compound, case, theory, remark, quadrupole coupling C_Q of ¹⁷O [MHz], field-gradient asymmetry η
low-density non-crystalline InGaZnO₄ (mass density 5.24 g/cm³), "O atom (bonded to 2 In and 1 Zn; 2.77 Å from the defect) at an O vacancy holding two H (charge 0; as two H on metals; the missing O was bonded to 1 In, 1 Ga and 1 Zn; nearest metals Ga at 1.7 Å, Zn at 1.8 Å, In at 2.7 Å, Zn at 2.8 Å and In at 3.5 Å)", DFT-r2SCAN, "such values missed their lab check; a learned potential made the glass; the sign means little, as η is near 1", -5.75, 0.97